First-principles data

1. amorphous Al2O3 surface bearing 7.2 OH groups per nm², reaction [C2H3O2]* + WF6 → F* + [C2H3O2]WF5* at a full inhibitor layer of acetic acid (bound by AcOH + OH* → C2H3O2* + H2O; 5.4 per nm²), at a gas pressure of 10 Pa, in a 1.11 nm² simulation cell: transition-state theory on r2SCAN+rVV10 (remark: not checked against measurements; an unconfirmed saddle; one patch of a glass that a learned potential made; other bonds change too; the product can fall back, so it assumes a further step that takes 1 s; the reference layer relaxed to a lower form; the slab has a lower form; with estimated vibrations) log₁₀ of the net reaction rate per surface site (s⁻¹) at 250 °C, side reactions ignored -14.5, log₁₀ of the net reaction rate per surface site (s⁻¹) at 400 °C, side reactions ignored -14.2, log₁₀ of the net reaction rate per surface site (s⁻¹) at 550 °C, side reactions ignored -14.0
2. clean tungsten (110) surface, reaction Hf(MeCp)2Me(OMe) → Hf(MeCp)2(OMe)* + Me* (Hf(MeCp)2Me(OMe) = methoxo(methyl)bis(methylcyclopentadienyl)hafnium) at a full inhibitor layer of acetylacetone (enol) (bound by Hacac → C5H7O2* + ½ H2; 2.7 per nm²), at a gas pressure of 10 Pa, in a 1.48 nm² simulation cell: transition-state theory on rev-vdW-DF2//r2SCAN+rVV10 (remark: not checked against measurements; a higher saddle may lie on the way; from a constrained structure, not a true saddle; the inhibitors move aside, over an unknown barrier; the product can fall back, so it assumes a further step that takes 1 s; with estimated vibrations) log₁₀ of the net reaction rate per surface site (s⁻¹) at 150 °C, side reactions ignored -29.9, log₁₀ of the net reaction rate per surface site (s⁻¹) at 250 °C, side reactions ignored -25.9, log₁₀ of the net reaction rate per surface site (s⁻¹) at 350 °C, side reactions ignored -24.4